- amorphous HfO2 with 6.7 OH per nm², reaction O-H* + Hf(NEtMe)4 → O-Hf(NEtMe)3* + HNEtMe (Hf(NEtMe)4 = tetrakis(ethylmethylamido)hafnium) at a full inhibitor layer of ethanol (bound by EtOH + OH* → C2H5O* + H2O; 5.9 per nm²), less one molecule per cell,, 1.19 nm² cell: r2SCAN+rVV10 (remark: one patch of a glass that a learned potential made) q_Bader of the reacting O atom at the transition state -1.33 e, q_Bader of the reacting H atom at the transition state 0.53 e, q_Bader of the reacting Hf atom at the transition state 2.46 e, q_Bader of the reacting N atom at the transition state -1.25 e
- amorphous SiO2 with 4.1 OH per nm², reaction [C8H17O3P]H* + Hf(NMe2)4 → [C8H17O3P]Hf(NMe2)3* + HNMe2 (Hf(NMe2)4 = tetrakis(dimethylamido)hafnium) at a full inhibitor layer of octylphosphonic acid (bound by OctPO3H2 + OH* → PC8H18O3* + H2O; 4.1 per nm²), 1.45 nm² cell, gas at 10 Pa: transition-state theory on optB88-vdW//r2SCAN+rVV10 (remark: not checked against measurements; one patch of a glass that a learned potential made; the slab has a lower form; with estimated vibrations) activation energy of the reaction from the adsorbed state, from the local Arrhenius slope at 250 °C 1.90 eV, log k (base 10, k in s⁻¹) for the surface reaction from the adsorbed state at 250 °C -8.4, log10 of the reactive sticking coefficient at 250 °C -18.1
- bare Cu(111), reaction [C2H3O2]* + Ru(chd)(CO)3 → [C2H3O2]Ru(chd)(CO)2* + CO (Ru(chd)(CO)3 = tricarbonyl(1,3-cyclohexadiene)ruthenium) at a full inhibitor layer of acetic acid (bound by AcOH → C2H3O2* + ½ H2; 6.7 per nm²), 1.48 nm² cell: r2SCAN+rVV10 (remark: not checked against measurements; an unconfirmed saddle) apparent activation energy relative to the separated reactants 1.80 eV, energy barrier with respect to the adsorbed state 2.21 eV
- clean (100)-oriented TiN surface, reaction SiMe2(C2H4CF3)(NMe2) → C7H15F3NSi* + H* (by C-H scission, on the surface's metal atoms; SiMe2(C2H4CF3)(NMe2) = (dimethylamino)dimethyl(3,3,3-trifluoropropyl)silane), 1.16 nm² supercell: r2SCAN+rVV10 (remark: not checked against measurements) ΔE, separated reactants → adsorbed products -1.26 eV
- W(110) (clean surface), reaction Mo(NMe2)4 → Mo(NMe2)3* + NMe2* (Mo(NMe2)4 = tetrakis(dimethylamido)molybdenum) at a full inhibitor layer of aniline (bound by aniline → C6H6N* + ½ H2; 2.7 per nm²), less one molecule per cell,, 1.48 nm² supercell: r2SCAN+rVV10 (remark: not checked against measurements; a higher saddle may lie on the way) apparent activation energy relative to the separated reactants 0.10 eV, shift of the transition-state energy by the inhibitor, inhibited less uninhibited surface, each at its best site 4.91 eV
- Ru(0001) (clean surface), reaction Cu(hfac)2 → C10HCuF12O4* + H* (by C-H scission; Cu(hfac)2 = bis(hexafluoroacetylacetonato)copper), 1.57 nm² supercell: RPBE//r2SCAN+rVV10 (remark: r2SCAN+rVV10 missed its lab check on barriers; crowded by its periodic images; the adsorbed molecule has a nearly broken bond) energy barrier with respect to the adsorbed state 1.26 eV